First-principles data

With r2SCAN, we obtain for HfMn6GaSn5 (P-6m2) a bulk modulus of 69 GPa.